Calculated properties

Compound & System & Method & Remark & Result \\
\hline
OH-covered a-SiO$_2$ with 4.1 OH nm⁻² & reaction O-H* + (O)2HfCl2* → (O)3HfCl* + HCl (later ligand exchange; following O-H* + HfCl4 → O-HfCl3* + HCl and then O-H* + O-HfCl3* → (O)2HfCl2* + HCl; the grafted Hf is bonded to two O and one OH of the surface), in-plane supercell area 1.45 nm² & ωB97M-V//r2SCAN+rVV10 & r2SCAN+rVV10 missed its lab check on barriers; one patch of a glass that a learned potential made & barrier height 0.94 eV; reverse barrier from the adsorbed products 0.21 eV; overall energy barrier including desorption (largest rise from any state to a later one) 1.27 eV \\
thermal ALD of PtSi on Si-terminated PtSi(011) (b < a < c setting) using sequential Pt(CH$_3$)$_2$(CO)$_2$, Si$_2$Cl$_6$ and H$_2$ pulses & doses: 10 Pa for 2 s then 100 Pa for 10 s then 100 Pa for 10 s, with 5 s purges & a mean-field microkinetic model on r2SCAN+rVV10//rev-vdW-DF2 (worse than guessing on published processes) & this model missed its lab check; growth from the precursor alone may be false; the model has no sink for the precursor's carbon, so any that stays limits growth; saturation is unsure, as dense layers rebuild the surface; no growth of PtSi, with solid C favoured; that may be false, as this functional puts deposition too far uphill & net Pt gain per ALD cycle at a substrate temperature of 200 °C 0.00 atoms/nm²; net Si gain per ALD cycle at a substrate temperature of 200 °C 0.00 atoms/nm² \\
Al(N(CH$_3$)$_2$)(Cp)* → Al(Cp)* + N(CH$_3$)$_2$* on Al/Rh-terminated RhAl(110) & - & harmonic transition-state theory on r2SCAN+rVV10//rev-vdW-DF2 & the same calculation in rev-vdW-DF2 missed its lab check on barriers & base-10 logarithm of the forward reaction rate constant in s⁻¹ at 200 °C 7.0; base-10 logarithm of the forward reaction rate constant in s⁻¹ at 300 °C 8.0; base-10 logarithm of the forward reaction rate constant in s⁻¹ at 400 °C 8.7; log10 of the reverse reaction rate per site in s⁻¹ at unit coverages and 300 °C 6.5 \\
W (110), bare & reaction [C6H5N]H* + Mo(NMe2)4 → [C6H5N]Mo(NMe2)3* + HNMe2 (Mo(NMe2)4 = tetrakis(dimethylamido)molybdenum) at a full inhibitor layer of aniline (bound by aniline → C6H6N* + ½ H2; 2.0 per nm²), supercell area 1.48 nm², p$_{gas}$ = 10 Pa & transition-state theory on optB88-vdW//r2SCAN+rVV10 & not checked against measurements; with estimated vibrations & log10 of the net rate per site in s⁻¹ at 150 °C, ignoring competing reactions -6.4; log10 of the net rate per site in s⁻¹ at 250 °C, ignoring competing reactions -6.4; log10 of the net rate per site in s⁻¹ at 350 °C, ignoring competing reactions -6.3 \\
a-InGaZnO$_4$ & O atom (bonded to 2 In and 2 Zn; 3.26 Å from the defect) at an O vacancy holding two H (charge +2; as one H on metal and a hydroxyl; the missing O was bonded to 2 In, 1 Ga and 1 Zn; nearest metals Ga at 2.0 Å, In at 2.2 Å, Zn at 2.5 Å, In at 2.5 Å and Zn at 3.2 Å) & LAK on r2SCAN geometries & such values missed their lab check; a learned potential made the glass & ¹⁷O NMR quadrupolar coupling parameter C_Q 2.24 MHz \\
β-Si$_3$N$_4$ & Sb incorporated on the Si sublattice (Sb$_\text{Si}$), Δμ$_i$ = 0 for all elements, relative to the elemental phases & rev-vdW-DF2 with HSE06 band edges & not converged with the cell's size; not checked against measurements & formation energy ΔE$_f$ with the Fermi level at the center of the bandgap 6.36 eV; ground-state defect charge for E$_F$ − E$_V$ = E$_g$/2 -1 e \\
hydroxyl-covered monoclinic HfO$_2$(001) with 7.6 bridged OH groups per nm² & band of the Hf-Cl stretch of Cl bonded to two Hf (mixed with the skeletal bend at Hf bonded to Cl and six O; one mode per cell) at the reacting site after the step O-H* + HfCl4 → O-HfCl3* + HCl, 1.1 nm² per periodic cell & rev-vdW-DF2 & the product may have lower forms & mean length of the bonds involved in the stretch 2.429 Å \\
Co adatom on freestanding h-BN (monolayer) with a four-atom pore, made by removing one N and its three neighbours, with each of the 6 rim atoms capped by a single H & - & HSE06+rVV10 on r2SCAN+rVV10 geometries & the same calculation in r2SCAN+rVV10 missed its lab check & binding energy at the global-minimum site with respect to the free atom, positive if bound 0.32 eV; E$_{TS}$ − E$_{free}$ atom for penetration through the sheet 0.42 eV; energy relative to an adatom on the pristine sheet at its deepest site -0.05 eV; E$_{TS}$ for penetration vs. adatom on the pristine sheet 0.68 eV \\
aqueous Ge–Ge hydrolysis of the germanium model cluster Ge(GeH$_3$)$_2$F–GeH$_3$ & +3 explicit H2O, pure H2O, direct, no adduct & r2SCAN-D4/SMD//B3LYP-D4 & this method missed its lab check; a lower path may exist; ωB97M-V's barriers for Ge and SiGe are far above those from measured etch rates & ΔG‡ at 25 °C (maximum rise in G from the reactants or any prior minimum) 146.2 kJ/mol; decadic logarithm of the Eyring–Polanyi rate per bond in s⁻¹ at 25 °C in neat water -12.8 \\
ReO$_2$(NH$_2$) + O⁺ + 2e⁻ channel in the electron ionization of gas-phase ReO$_3$(NH$_2$) & - & PBE0-D3(BJ)//ωB97X-D3(BJ) & not checked against measurements & thermochemical threshold at 0 K 19.67 eV \\
P2O5-SiO2 glass with an atomic ratio Si:P of 8:1 (model composition Si$_{32}$P$_4$O$_{74}$) & based on 5 structures with 110 atoms each & r2SCAN+rVV10 & the glass is a bond-switching model & density 2.31 g/cm³ \\
polar orthorhombic (Pca21) Hf0.5Zr0.5O2 with Sr on 3.12% of the cation sites and compensating vacancies on 1.56% of the O sites & (111) film at -2% biaxial strain, one quasi-random Zr16Hf15SrO63 cell & r2SCAN+rVV10 & not checked against measurements & average clamped static dielectric constant 22.2; ε$_{zz}$^S (static, z along the film normal) 23.7; ⟨ε$_∞$⟩ 4.86; ε$_{11}$^S (static, a = long axis) 19.2; constant-strain static dielectric constant, b-axis component 22.8; static relative permittivity ε$_r$ along the polar c-axis at constant strain 24.5 \\
gas-phase dissociation SiEt2Cl2 → SiEtCl2 + C2H5 & - & r2SCAN-D4//ωB97X-D3(BJ) & not checked against measurements & BDE(0 K) 3.45 eV \\
bare Co(0001) & reaction Hf(NMe2)4 → C8H23HfN4* + H* (by C-H scission; Hf(NMe2)4 = tetrakis(dimethylamido)hafnium) at a full inhibitor layer of (dimethylamino)trimethylsilane (bound by SiMe3(NMe2) → SiC5H14N* + ½ H2; 2.0 per nm²), less one molecule per cell,, 1.47 nm² cell & r2SCAN+rVV10 & an unconfirmed saddle & Bader charge of the reacting Co atom at the transition state 0.07 e; Bader charge of the reacting C atom at the transition state 0.37 e; Bader charge of the reacting H atom at the transition state -0.22 e \\
Si-I & substitutional As impurity neighboring interstitial C (As$_\text{Si}$–C$_\text{i}$), M$_{tot}$ = 0 μ_B at q = +1, M$_{tot}$ = 1 μ_B at q = 0, metastable state at q = 0 & r²SCAN & such values missed their lab check & emission linewidth at 0 K for electron capture by the +1 charge state 0.03 eV; photoluminescence linewidth at 0 K for recombination of a valence-band hole with the defect in charge state 0 0.13 eV \\
free pair of neutral chromium and barium atoms & energies in the center-of-mass system, collision at zero impact parameter, lowest state found & scalar-relativistic ωB97M-V & not checked against measurements & distance of closest approach r$_0$ at E = 1 eV 2.346 Å; distance of closest approach r$_0$ at E = 3 eV 1.982 Å; distance of closest approach r$_0$ at E = 10 eV 1.659 Å; distance of closest approach r$_0$ at E = 30 eV 1.395 Å; distance of closest approach r$_0$ at E = 100 eV 1.108 Å; distance of closest approach r$_0$ at E = 300 eV 0.865 Å \\